Mg₂AgAu₄Zn (P4/mmm) | r2SCAN meta-GGA | average interband contribution to Im(ε) in the 800–2500 nm range 34
D022-ScAl3 (I4/mmm) | r2SCAN meta-GGA | average interband contribution to Im(ε) in the 800–2500 nm range 25